First-principles data

## AsNi9O16Si2Zn (space group No. 166)
r2SCAN+U results
heat of formation: -1.62 eV atom⁻¹

## BCr2Ga (space group No. 194)
r2SCAN results
heat of formation: 0.01 eV atom⁻¹

## titanium(IV) oxide-II
r2SCAN+rVV10 results
heat of formation: -3.38 eV atom⁻¹
expt.: TiO2 (rutile, P42/mnm): formation enthalpy -945 kJ/mol (298.15 K)

## NaP2S6Sb (space group No. 4)
r2SCAN results
heat of formation: -0.52 eV atom⁻¹

## B16Dy4Mn3V (space group No. 6)
r2SCAN results
heat of formation: -0.71 eV atom⁻¹

## silver orthoarsenate (Ag3AsO4) (space group No. 218)
r2SCAN results
heat of formation: -0.74 eV atom⁻¹
expt.: formation enthalpy -634 kJ/mol (cubic, 298 K)

## Mo2Nb2O11 (space group No. 2)
r2SCAN+U results
heat of formation: -2.41 eV atom⁻¹

## YGe2Si6O (space group R-3m)
r2SCAN results
heat of formation: -0.71 eV atom⁻¹

## CoCr4O8Zn (space group No. 216)
r2SCAN+U results
heat of formation: -2.19 eV atom⁻¹

## Au5Gd3O12 (space group No. 15)
r2SCAN results
heat of formation: -1.57 eV atom⁻¹

## Ta5Sb3As (space group Cm)
r2SCAN+rVV10 results
heat of formation: -0.32 eV atom⁻¹

## Al3GeRbSb2 (space group No. 40)
HSE06 results
heat of formation: -0.23 eV atom⁻¹